{"formula": "orthorhombic LaRhIn2", "sg": "No. 63", "case": "(001) face, 7.9 Å slab", "xc": "r2SCAN+SOC", "remark": "doubtful: it includes the strain energy of another functional's geometry", "surface energy [J/m2]": 1.2}
{"formula": "La3Y2", "case": "(10-11) film, about 9 Å thick ({733} on the underlying cubic axes)", "xc": "DFT (r2SCAN)", "density of states within about 0.2 eV of the Fermi level [states/eV per atom]": 1.514}
{"formula": "hexagonal SrNi3Si2", "sg": "No. 194", "case": "neutral Si monovacancy, supercell of 36 atoms", "xc": "hybrid DFT (HSE06)", "density of states within about 0.4 eV of the Fermi level [states/eV per atom]": 0.362}
{"formula": "cubic ZrFeCo4", "sg": "No. 216", "case": "neutral Fe on the Co site, 24-atom simulation cell, with respect to the elemental phases", "xc": "MACE-MPA-0 (machine-learned potential)", "formation energy [eV]": -0.1}
{"formula": "Cu2HfSe2S", "sg": "P21/m", "xc": "DFT (r2SCAN)", "mean distance from S to its nearest neighbour [Å]": 2.236, "mean distance from Se to its nearest neighbour [Å]": 2.416}
{"formula": "FeRh2Ge", "case": "(100)-cut slab, approximately 8 Å thick, indexed in the ordered unit cell, with Co on the outermost Fe sites", "xc": "hybrid DFT (HSE06)", "calculated band gap [eV]": 0.0}
{"formula": "orthorhombic Sr3Au6Zn3AlGa2", "sg": "No. 22", "xc": "PET-OMat-S (machine-learned potential)", "transverse speed of sound in a polycrystal [km/s]": 1.197, "elastic Debye temperature [K]": 143.6}
{"formula": "rhombohedral Sr4N2BrI", "sg": "No. 166", "case": "neutral Sr self-interstitial, 32-atom simulation cell, with respect to the elemental phases", "xc": "AM05", "remark": "doubtful: it includes the strain energy of another functional's geometry", "formation energy [eV]": 4.7}